Simulation summary

orthorhombic MoIrSi in Pnma by r2SCAN => density 12.35 g cm⁻³, decomposition energy (negative if stable) -35 meV per atom, atomization energy per atom 6.37 eV atom⁻¹, DOS at E_F 0.27 per eV per atom
trigonal MnAs2O6 in P-31m by r2SCAN+U => magnetic moment 0.00 μB per atom